Calculated properties

* adsorbed CCHC(C)CHCHCC on Ru(0001) with preadsorbed O at 3.9 atoms/nm², lateral cell area: 1.02 nm²: rev-vdW-DF2 (remark: this method missed its lab check on clean surfaces; the layer rearranges into a higher form than its reference, and a lower one may exist) E$_{form}$ using CH$_{4}$ gas and H$_{2}$ gas as references 9.59 eV, shift in adsorption energy vs. the clean surface (positive if weaker) 1.38 eV
* an O vacancy near the interface of Si4O5N2 on Si(001), 4.8 Å into the amorphous Si4O5N2 from interface 2, at a site bonded to 2 Si, Fermi level at the VBM of Si, against O2 molecules: HISS (remark: one site in one model; probably a metastable form; not converged with the cell's size; not checked against measurements) defect formation energy in charge state +2 6.08 eV
* CH2C(CH2)NC adsorbed on Ni/Si-terminated NiSi(111): optB88-vdW//rev-vdW-DF2 (remark: the same calculation in rev-vdW-DF2 missed its lab check) formation energy relative to CH$_{4}$(g), NH$_{3}$(g) and H$_{2}$(g) 4.65 eV
* one added water molecule (whole or as two hydroxyls) in amorphous In-Ga oxide (In:Ga = 2:1), at a site beside a void where it rests at charge 0 as two hydroxyls, with O bonded to Ga at 2.00 Å, In at 2.18 Å, In at 2.24 Å, and O bonded to In at 2.27 Å, In at 2.27 Å, In at 2.39 Å, Fermi level at the conduction band minimum, against water vapour: HSE06 (remark: a learned potential made the glass; not checked against measurements, and a related check on crystals missed; without dispersion; one site in one model) formation energy in charge state 0 -0.81 eV